Calculated properties

N on As's site with added H near the interface of Al2O3 on As-terminated In0.5Ga0.5As(001), 3.8 Å deep in In0.5Ga0.5As, interface 1, top As-terminated In0.5Ga0.5As(001)/Al2O3 interface
functional: HISS
remark: one site in one model; includes a wider rearrangement of the stack; the same calculation in HSE06 missed its lab check
+1/-1 trap level above the In0.5Ga0.5As valence band edge: 0.83 eV

P on the In sublattice near the interface of an In0.5Ga0.5As film pseudomorphic to InP(001), 1.0 Å into InP from interface 1, local environment 2 As + 2 P
functional: TASK
remark: one site in one model; the same calculation in HSE06 missed its lab check
+2/+1 trap level above the In0.5Ga0.5As valence band edge: 0.38 eV
+1/0 trap level above the In0.5Ga0.5As valence band edge: 0.55 eV